First-principles data

| Compound | Space group | System | Functional | Remark | Result |
|---|---|---|---|---|---|
| hexagonal WN | P6$_3$/mmc | - | MS-PBEl | doubtful: it includes the strain energy of another functional's geometry | relative energy vs. the Cm polymorph 175.1 meV per atom |
| rhombohedral Al$_5$AsSb$_4$ | R3m | -0.8% biaxial strain parallel to (0001) | r2SCAN | - | cell length a 4.270 Å; cell length c 52.92 Å; ρ$_{calc}$ 4.155 g/cm^3; average nearest-neighbour interatomic distance 2.598 Å; d$_{min}$(Al–first shell) 2.468 Å; first-shell Al bond distance (max.) 2.672 Å |